Computed values

[HSE] GeSi3O8 (space group P3221, no. 154), Ge 3d5/2 core level: core-electron binding energy (CEBE) measured from the VB top = 28.59 eV